| Formula | Symmetry | Theory | Result |
|---|---|---|---|
| NaIBr2 | P63/mmc, no. 194 | r2SCAN+D3(BJ)-ATM | theoretical widest gap near the Fermi level 1.347 eV; theoretical gap between filled and empty levels 1.347 eV |
| NiMn3Ta2 | P63/mmc, no. 194 | DFT-PBEsol | formation energy -0.3 eV per atom |